Computed values

crystal & system & method & remark & energy referenced to the wurtzite film [meV per formula unit] \\
\hline
layered hexagonal phase of Al₀.₆₇Sc₀.₃₃N with an yttrium cation fraction of 16.7%, constrained to stay flat & clamped to the wurtzite phase's (0001) plane at +1% biaxial strain, one quasi-random Al24Sc16Y8N48 cell & GGA-PBEsol & not checked against measurements & 93.3 \\